Calculated properties

MnPdTe2 (space group #164), (10-10) surface plane, 3.6 Å film by DFT (LDA) (remark: doubtful: it includes the strain energy of another functional's geometry) → surface energy 0.70 J/m²
Al2As3Ga (space group #156), (11-20) surface plane, 10.1 Å film by SCAN (remark: doubtful: it includes the strain energy of another functional's geometry) → surface energy 0.83 J/m²
AgCuNiSn (space group #216), (110) surface plane, 4.4 Å film by PET-MAD-S 1.6 (machine-learned potential) → surface energy 0.98 J/m²
CoS2 (space group Pa-3), (001) surface, 5.4 Å film by DFT-PBEsol → surface energy 0.64 J/m²